4H-SiC in P63mc, Rh on Si's site, 4H polytype, hexagonal (h) Si site, charge +1, no free-carrier scattering, 1e20 defects/cm³ / r2SCAN + T-matrix and Boltzmann transport (remark: this method missed its lab check on dopants that give free carriers) / mean phonon-defect scattering rate at 2 THz (mass perturbation only) 0.63 ns⁻¹ / mean phonon-defect scattering rate at 3 THz (mass perturbation only) 4.5 ns⁻¹ / mean phonon-defect scattering rate at 4 THz (mass perturbation only) 26 ns⁻¹ / mean phonon-defect scattering rate at 6 THz (mass perturbation only) 360 ns⁻¹ / mean phonon-defect scattering rate at 8 THz (mass perturbation only) 89 ns⁻¹ / mean phonon-defect scattering rate at 12 THz (mass perturbation only) 63 ns⁻¹